Calculations on F6 In1 Na1 Sr1 in P312 (pressure: 5 GPa) with r2SCAN yield a lowest optical phonon at the zone centre (negative if imaginary) of -39.35 cm⁻¹, a mean electronic relative permittivity of 2.071, a long-wavelength refractive index (mean over directions) of 1.439 and a birefringence (extraordinary less ordinary index) of -0.013.

With r2SCAN, we obtain for Ag1 Ga1 Pd1 Pt1 in I4/mmm (+2% biaxial strain in (001), no Poisson relaxation) a lowest optical phonon at the zone centre (negative if imaginary) of 70.38 cm⁻¹.

With PET-OMat-S (machine-learned potential), we obtain for Rh1 V8 in I4/mmm a lowest optical phonon at the zone centre (negative if imaginary) of 142.8 cm⁻¹.

With LDA, we obtain for silicon carbide in C2/m (uniaxial strain ε = -3.6% along [100]) a lowest optical phonon at the zone centre (negative if imaginary) of 210.5 cm⁻¹.

Calculations on Ni5 Ta1 in P-62m (in the unit cell of VNi5) with r2SCAN yield a lowest optical phonon at the zone centre (negative if imaginary) of 154.2 cm⁻¹.

Calculations on CaHf2Ir2 in I4/mmm with HSE06 yield a lowest optical phonon at the zone centre (negative if imaginary) of 110.2 cm⁻¹.

Calculations on Cu2 Nb1 in Immm with PBEsol yield a lowest optical phonon at the zone centre (negative if imaginary) of 126.4 cm⁻¹.

With r2SCAN, we obtain for germanium diselenide in I-42d (ε_biax = +3% in the (110) plane) a lowest optical phonon at the zone centre (negative if imaginary) of 52.64 cm⁻¹, a mean electronic relative permittivity of 6.411 and a long-wavelength refractive index (mean over directions) of 2.532. In the lab, unstrained GeSe2 (phase not stated) shows a refractive index of 2.83 (at 589 nm, middle principal value).